Simulation summary

crystal; symmetry; case; method; remark; result
wurtzite BeO; P63mc; Na on Be's site; DD-RSH-CAM; this charge state isn't settled; "minimum Na–O interatomic distance in charge state +3 2.06 Å; Na displacement from the ideal lattice site, charge state +3 0.34 Å"
orthorhombic ordered Mg0.5Zn0.5O; Pmc2_1; Na_i defect, an ordered alloy; HSE06; -; minimum Na–O interatomic distance in charge state +1 2.16 Å